formula; symmetry; case; method; remark; result
Sn4GeS5Se5; P3m1; -1.5% biaxial strain parallel to (0001); PBE+D3(BJ); -; "energy relative to the unstrained structure 4.716 meV per atom; ⟨σ∥⟩ (tension positive) -2.115 GPa"
bct Sn; I4/mmm; started as I4/mmm; WC; doubtful: it includes the strain energy of another functional's geometry; ΔE with respect to the β-tin structure 23.02 meV per atom
Zn5MgO6; Cm; +2.4% biaxial strain parallel to (001); vdW-DF-cx; -; "mh* (harmonic average over directions) 0.596 m₀; energy relative to the unstrained structure 7.226 meV per atom; ⟨σ∥⟩ (tension positive) 3.944 GPa"
Ga2InYO6; P-3m1; -; PBE; -; formation enthalpy -2.2 eV/atom